Calculated properties

tin sesquioxide (C2/m), neutral vacant O site (site 1 of 3), 30-atom host supercell, O-rich regime | r2SCAN+D3(BJ) (remark: doubtful) | formation energy: 4.34 eV
ordered Mg2.5Zn0.5Ga (P6_3/mmc), Cu substitutional on Zn, 1 out of 6 | MACE-MPA-0 (machine-learned potential) | substitution energy E_sub: -0.27 eV
ZrAsS (C2/m), neutral S vacancy, 30-atom cell, from the pure elements | HSE06 (remark: doubtful: it includes the strain energy of another functional's geometry) | formation energy: 3.07 eV
ScRh4Ga3 (R-3m), Ni substituting for Rh (8-fold site), 1 in 16 | PBEsol | density of electronic states g(E) within roughly 0.4 eV on either side of the Fermi level: 0.368 states/eV per atom
HfZr3NbN5 (I4mm) | r2SCAN+D3(BJ) | formation enthalpy: -1.84 eV per atom
intermetallic MgSc2Co(110) surface (P4/mmm), 4.4 Å thick layer | HISS | total magnetic moment per atom: 0.25 Bohr magnetons per atom
D024 TiPt3 (P6_3/mmc), Ge substitutional on Ti (site 2 of 2), 1 out of 12 | r2SCAN | substitution energy E_sub: 2.77 eV
SnPbGe4Si10 (Amm2) | optB88-vdW | volume: 23.3 Å3/atom
intermetallic Ti2TaMoAl8 (Pm) | LDA | density of electronic states g(E) within roughly 0.4 eV on either side of the Fermi level: 0.554 states/eV per atom
Mg2Co3O8 (C2/m) | r2SCAN | largest local magnetic moment (spin contribution): 0.798 μB
TiMoS2Se2 (P3m1), neutral interstitial F atom, pure-element reservoirs, 24-atom supercell | r2SCAN+D3(BJ) (remark: doubtful: the cell, or its vacuum, may be too small for this result) | formation energy: -2.50 eV
intermetallic Ce2Pd2Pb(100) surface (P4/mbm), 11.7 Å thick layer | PBEsol | specific surface energy: 1.42 J/m2